Calculated properties

compound & symmetry & theory & remark & result \\
\hline
BiPS4 & #14 & r²SCAN+rVV10 & - & elastic stiffness constant C46 -6.5 GPa \\
CaLaPd5P2 & #123 & r²SCAN & - & CIELAB lightness L* 79; a* (CIELAB colour) 1; CIELAB b* 4; chroma C* 4 \\
HfAu2Zn3 & #191 & r²SCAN & - & CIELAB lightness L* 76; a* (CIELAB colour) 2; CIELAB b* 4; chroma C* 5 \\
SrSnTa2O7 & #119 & r²SCAN & - & principal EFG component V_zz at the Sr site -0.018 ×10²¹ V/m²; (V_xx − V_yy)/V_zz at the Sr site 0.00; Sr NQCC (absolute value) 0.136 MHz; highest zero-field quadrupole resonance frequency of the Sr nuclei 0.023 MHz; principal EFG component V_zz at the Sn site 2.87 ×10²¹ V/m²; (V_xx − V_yy)/V_zz at the Sn site 0.00 \\
YMo2Fe2 & #139 & r²SCAN & - & principal EFG component V_zz at the Fe site -2.71 ×10²¹ V/m²; (V_xx − V_yy)/V_zz at the Fe site 0.00 \\
CaInGa & #187 & r²SCAN & metallic, and in good metals electrons carry most of the heat & K/μ 1.23; longitudinal sound velocity v_L 4.47 km s⁻¹; v_t 2.79 km s⁻¹; average sound speed v_avg 3.08 km s⁻¹; θ_Debye 318 K; minimum phonon thermal conductivity 0.67 W/m-K \\
TlAgBe2F6 & #15 & r²SCAN & - & c-axis hole mass m_h,c 6.3 m_0 \\
ZnMnCl4 & #10 & r²SCAN+U+rVV10 & - & Curie–Weiss θ -7.4 K \\
Ce3AgGeS7 & #173 & r²SCAN & - & separation of the two highest valence bands in the VBM spin channel 0.00 eV; energy spacing ΔE between the α- and β-spin valence-band tops 1.08 eV \\
Ba3Ga3N5 & #15 & r²SCAN & - & bulk modulus B 85 GPa \\
Mn2F7 & #2 & HSE & - & largest absolute integrated magnetization in any Mn atomic sphere 3.12 Bohr magnetons \\
Bi2ZnF8 & #12 & r²SCAN & - & computed spin-orbit-corrected direct band-gap energy 4.45 eV \\
TiGeSi & #63 & r²SCAN & metallic, and in good metals electrons carry most of the heat & Wiedemann–Franz electronic thermal conductivity at 300 K 36 W/m-K; K/μ 1.32; longitudinal sound velocity v_L 6.80 km s⁻¹; v_t 4.18 km s⁻¹; average sound speed v_avg 4.61 km s⁻¹; θ_Debye 555 K; minimum phonon thermal conductivity 1.4 W/m-K \\
CaZn3 & #62 & r²SCAN & - & ρλ along the worst axis 17.1 ×10⁻¹⁶ Ω m² \\
UTeF & #187 & r²SCAN & - & mean Bader charge on uranium atoms 1.97 e; mean Bader charge on tellurium atoms -1.13 e; mean Bader charge on fluorine atoms -0.84 e \\
stannite Cu2HgGeTe4 & #121 & r²SCAN+rVV10 & - & K/μ 2.43; longitudinal sound velocity v_L 3.55 km s⁻¹; v_t 1.83 km s⁻¹; average sound speed v_avg 2.05 km s⁻¹; θ_Debye 201 K; minimum phonon thermal conductivity 0.43 W/m-K \\
CsLi6IrO6 & R-3m & r²SCAN & - & electron effective mass 13.00 m_0 \\
NaBe2GaF8 & #12 & HSE & - & computed bandgap 8.09 eV \\
CoGaGe2 & #63 & r²SCAN & - & ⟨ε_2^inter⟩ (800–2500 nm) 31 \\
pyrite-type OsS2 & #205 & r²SCAN & - & valence-band separation E_v1 − E_v2 0.00 eV \\
HfZrSbAs & #186 & r²SCAN & - & ⟨ε_2^inter⟩ (800–2500 nm) 34 \\
Ba2NCl & #160 & r²SCAN+rVV10 shifted to the HSE06 gap & - & long-wavelength refractive index 2.21; ion-clamped dielectric constant 4.90; 589 nm refractive index 2.39; optical anisotropy Δn in the long-wavelength limit 0.040; birefringence value (Δn) at λ = 589 nm 0.030; energy at which direct absorption first reaches 1 per micrometre 2.40 eV \\
TlRe3Br10 & C2/m & r²SCAN+rVV10 & - & cell volume per atom 28.3 Å³ per atom \\
Th4GeAsSe2 & P2/m & r²SCAN+rVV10 & - & unscreened plasma frequency 4.75 eV; v_F,rms 6.26 ×10⁵ m/s; ρ_0 × λ 14.4 ×10⁻¹⁶ Ω m²; lowest plasma frequency ω_p 4.66 eV; largest principal plasma frequency 4.91 eV; resistivity × MFP along the best axis 14.0 ×10⁻¹⁶ Ω m² \\